Computed values

Q: What does r²SCAN+rVV10 give for a top Hf atom (originally bonded to 6 F; already out on the surface, 6.3 Å from its lattice site) carrying 3 HCOO (the surface has 3 F fewer) on fluorinated (1̄11)-oriented slab of monoclinic HfO₂ with 18.3 × 10¹⁴ fluorine atoms per cm² (for a reconstructed variant of the surface, lateral cell area 1.31 nm²) (remark: includes a rearrangement of the surface; the surface has many rebuilt forms, and lower ones may exist; the surface is metastable, as it has a lower form)?
A: The atomic charge of Hf from Bader analysis is 2.85 e, the sum of the Bader charges of the ligands is -1.97 e, the outward displacement Δz of the hafnium atom is -1.09 Å, the shortest Hf–surface bond length is 2.13 Å and the remaining surface coordination of the Hf atom, ligands excluded is 3.